First-principles data

Q: What does HSE06@PBE give for the (11-20) surface of GaBP2 in R3m (5.2 Å film)?
A: The CBM depth below vacuum is 3.6 eV.